{"compound": "Cd3Mg", "space_group": "I4/mmm", "method": "LDA", "c-axis resistivity–mean free path product [10⁻¹⁶ Ω m²]": 7.513}
{"compound": "Zn2Y2Te", "space_group": "P-6m2", "method": "PBEsol", "c-axis resistivity–mean free path product [10⁻¹⁶ Ω m²]": 38.38, "polycrystalline Poisson's ratio ν (Hill average)": 0.275, "isotropic aggregate V_P [km/s]": 4.402, "transverse acoustic velocity v_T in polycrystalline form [km/s]": 2.453, "Debye characteristic temperature from elastic data [K]": 284.1}
{"compound": "Au2Zr3Hf", "space_group": "P4mm", "method": "r2SCAN", "c-axis resistivity–mean free path product [10⁻¹⁶ Ω m²]": 25.29}
{"compound": "NbZr2C2N", "space_group": "P-3m1", "method": "r2SCAN", "c-axis resistivity–mean free path product [10⁻¹⁶ Ω m²]": 27.08}
{"compound": "GaCu2Si", "space_group": "P4/mmm", "system": "on the lattice of Ni2GaSi", "method": "PBEsol", "c-axis resistivity–mean free path product [10⁻¹⁶ Ω m²]": 5.085}
{"compound": "AgAu", "space_group": "P4/nmm", "method": "PBEsol", "c-axis resistivity–mean free path product [10⁻¹⁶ Ω m²]": 9.871}
{"compound": "RuYSi", "space_group": "P4/nmm", "system": "on the lattice of YNiSi", "method": "r2SCAN", "c-axis resistivity–mean free path product [10⁻¹⁶ Ω m²]": 15.09}
{"compound": "PtLaZn", "space_group": "P4/nmm", "method": "r2SCAN", "c-axis resistivity–mean free path product [10⁻¹⁶ Ω m²]": 37.29}
{"compound": "Ta4ON", "space_group": "I-4m2", "method": "r2SCAN", "c-axis resistivity–mean free path product [10⁻¹⁶ Ω m²]": 13.09}
{"compound": "MoTiSi4", "space_group": "P4/mmm", "method": "r2SCAN", "c-axis resistivity–mean free path product [10⁻¹⁶ Ω m²]": 22.44}
{"compound": "Ti3CuAl2", "space_group": "P3m1", "method": "r2SCAN", "c-axis resistivity–mean free path product [10⁻¹⁶ Ω m²]": 48.20}
{"compound": "Hf3ZrPd2", "space_group": "P4mm", "method": "r2SCAN", "c-axis resistivity–mean free path product [10⁻¹⁶ Ω m²]": 15.50}
{"compound": "AgAl", "space_group": "I41/amd", "method": "r2SCAN", "c-axis resistivity–mean free path product [10⁻¹⁶ Ω m²]": 9.277}
{"compound": "Cu2AuY3", "space_group": "P4/mmm", "method": "r2SCAN", "c-axis resistivity–mean free path product [10⁻¹⁶ Ω m²]": 15.16}
{"compound": "Ag4NiCa", "space_group": "P-6m2", "method": "r2SCAN", "c-axis resistivity–mean free path product [10⁻¹⁶ Ω m²]": 11.87}
{"compound": "rutile-type tungsten(IV) oxide", "method": "PBEsol", "c-axis resistivity–mean free path product [10⁻¹⁶ Ω m²]": 12.59}